Computed values

LAK ΔSCF on r2SCAN geometries predicts that a Zr atom (bonded to 6 O at 2.05 to 2.15 Å; 3.5 Å from the defect's centre; 3.4 Å into the monoclinic ZrO2(010) from the electrode's outer plane) at La on Zr's site (2.8 Å into the monoclinic ZrO2(010) from the electrode's outer plane) in a stack of monoclinic ZrO2(010) between TiN(001) electrodes with 5.5 more O per nm² (remark: atoms' shifts narrowly missed their lab check; one small model of the interface; includes a wider rearrangement of the stack; a final state screened by an electron from the metal, up to 1 eV under the poorly screened one; the oxide's binding energies are probably too high) has a difference of the Zr 3d binding energy from that of gaseous ZrF4 (the solid's counted from the Fermi level, and the gas's from the vacuum level) of -9.02 eV.
LAK ΔSCF on r2SCAN geometries gives a Zr atom (bonded to 4 O at 2.18 to 2.74 Å, 1 N at 2.19 Å and 1 Al at 3.12 Å; bonded to the added Al; 2.5 Å into the orthorhombic Hf0.5Zr0.5O2 from the electrode's outer plane that the polarization points towards) at Al on Ti's site (in the electrode's outer plane that the polarization points towards) in a stack of orthorhombic Hf0.5Zr0.5O2 between TiN(111) electrodes (remark: atoms' shifts narrowly missed their lab check; one small model of the interface; includes a wider rearrangement of the stack; atoms move off their sites; the stack's own moments are left out; a final state screened by an electron from the metal, up to 1 eV under the poorly screened one; the oxide's binding energies are probably too high) a difference of the Zr 3d binding energy from that of gaseous ZrF4 (the solid's counted from the Fermi level, and the gas's from the vacuum level) of -10.38 eV.